First-principles data

MnZnAl4Te8 (P1, #1), neutral Al_i defect, vs. pure elements, 28 atoms/cell
functional: PET-OMat-S (machine-learned potential)
E_form: 1.55 eV